Calculated properties

Compound & Space group & Functional & Remark & Alloy formation enthalpy from the P-4m2 parent compounds La$_{2}$Cu$_{4}$GeSb$_{3}$ and La$_{2}$Cu$_{4}$GeP$_{3}$ [meV per atom] \\
\hline
orthorhombic La$_{2}$Cu$_{4}$GeSbP$_{2}$ & I2$_{1}$2$_{1}$2$_{1}$, No. 24 & vdW-DF3-opt2 & doubtful: it includes the strain energy of another functional's geometry & 1.354 \\